Simulation summary

DFT (PBEsol) run on ScRu4Sn3 (I4/mmm) finished: elastic modulus C33 = 335.4 GPa, elastic modulus C44 = 99.23 GPa, Hill-averaged Poisson ratio = 0.278, speed of sound (longitudinal, polycrystalline) = 5.637 km/s, transverse acoustic velocity v_T in polycrystalline form = 3.124 km/s, Θ_D (elastic) = 411.1 K
DFT-LDA run on Hg2Cd4SeSTe4 (C222) finished: Θ_D (elastic) = 153.6 K
DFT (r2SCAN) run on Sn2Gd (010) surface (Cmcm), 8.1-Å-thick slab finished: E_surf = 1.0 J/m²
vdW-DF2 run on GaCaSrSi (Amm2), Ta_Ca center, sublattice concentration 1/7 finished: near-Fermi-level density of states (DOS, window half-width ≈ 0.4 eV) = 0.507 states/eV per atom